Computed values

SCAN run on Cu₄Al₂InBS₈ (space group C2), ε_biax = -0.5% in the (001) plane finished: electron effective mass m* = 0.26 m0
HSE12 run on mercury zinc selenide HgZnSe₂ (space group Cm), ε_[11-20] = +1.5%, uniaxial finished: calculated VBM–CBM gap = 1.0 eV